InGaZnO4 (P2/m), Ir on Ga's site, Ga and Zn ordered in rows, charge +1, spin 1/2, about Cs symmetry, nucleus: Zn with 4 O at 1.95 to 2.05 Å, 3.45 Å from the atom with the most spin, mean of 2 alike | DD-PBE0 on HSE06 geometries | quadrupole coupling eQVzz/h of ⁶⁷Zn: 16.3 MHz | net spin on the atom (in its Voronoi cell): 0.006 electrons
cubic ScAl₃ (Pm3̄m), free-standing [110] nanowire (d = 0.55 nm), modeled as a periodic Al₆Sc₂ cell of 8 atoms | r2SCAN | share of the bulk's bonds lost in the ideal cut (bonds of up to 3.47 Å): 46 % | share of undercoordinated atoms in the ideal cut: 100 %
O-deficient, N-doped monoclinic HfO₂ (P21/c), 3.12% of anion sites holding N and 1.56% of O sites empty for charge neutrality, lattice-matched to the (001) plane of the polar phase at +2% biaxial strain, in its own lowest-energy orientation, Hf₃₂O₆₁N₂ supercell | HSE06 on r2SCAN+rVV10 geometries (remark: not checked against measurements) | calculated band gap (counting any defect levels): 4.98 eV
Ti in place of one Nb atom in the top plane of the Nb(110) surface | rev-vdW-DF2 (remark: this method missed its lab check on pure metals) | substitution energy (Ti taken from solid Ti, Nb returned to solid Nb): -0.11 eV | segregation energy (from the like site 4.6 Å deep, negative if this site is favored): -0.17 eV